{"formula": "H at the coherent twin boundary of a Σ3 (111)[1-10] symmetric tilt bicrystal of fcc Al", "case": "interstitial, 7.24 solute atoms/nm²", "xc": "r2SCAN", "remark": "the solute's site lies off the boundary plane", "smallest distance between an hydrogen atom and any aluminum atom [Å]": 1.80, "expansion normal to the boundary relative to the clean boundary [Å]": 0.02}